DFT results

ZrTeSe4 (C2/m), -3% biaxial strain in the (100) plane; PET-OMat-S+D3(BJ) (machine-learned potential); volume: 25 Å³/atom
WNi5Al4 (#123); GGA-PBEsol; bulk modulus: 194 GPa
LiNbIrTl (#216); vdW-DF-C09; elastic constant C44: 74.63 GPa; Poisson's ratio (Hill average): 0.349; longitudinal speed of sound in a polycrystal: 4.342 km/s; transverse speed of sound in a polycrystal: 2.091 km/s; elastic Debye temperature: 276.9 K
InGaN2 (#166); r2SCAN-L; volume: 11 Å³/atom
Si2CSn (Pmm2); PET-OMat-S (machine-learned potential); formation energy: 0.8 eV/atom
Sr2Pd3ZnGa4 (#115); HSE; volume: 20 Å³/atom
Pd4NiCuSn2 (Pmmm); r²SCAN; longest distance from Ni to its first shell of neighbours: 2.802 Å
Sc2CrNi9 (P4/mmm); r²SCAN; density of states within about 0.4 eV of the Fermi level: 0.816 states/eV per atom; spin polarisation near the Fermi level: 50.50 %; largest spin moment on one atom: 2.169 μB
Al8GaSi (#1); WC (remark: doubtful: it includes the strain energy of another functional's geometry); formation energy: 0.0 eV/atom
Hf4ZrSe10, freestanding sheet, biaxial in-plane strain ε = +3%; GGA-PBEsol; theoretical band gap: 0.8 eV
Ti4TaC5 (#87), lattice fixed to that of Zr4TaC5; PET-OMAD-S (machine-learned potential); bulk modulus: 119 GPa
BaScSnF (#129); HSE; theoretical smallest direct gap: 1.128 eV